DFT results

* ScCuS$_2$ in #160: r2SCAN static dielectric constant 17.4
* Ga$_2$AlP$_2$As in #156: PBEsol (remark: doubtful) mean electron effective mass 0.36 m_e
* Gd$_2$B in #166: r2SCAN volume 25.4 Å³/atom
* ordered Cu$_3$Se$_{1.5}$S$_{0.5}$ in #146: vdW-DF3-opt2 formation energy -0.10 eV/atom
* IrCuZnAl in I-4m2: PBEsol volume 13.1 Å³/atom
* SrMg$_2$Se$_3$ in #71, on the lattice of CaMg2Se3: PBEsol static dielectric constant 19.0
* VAuAl in #194: LDA (remark: not the ground state) computed band gap 0.00 eV
* In$_3$AlP$_2$As$_2$ in #25: PBEsol volume 25.3 Å³/atom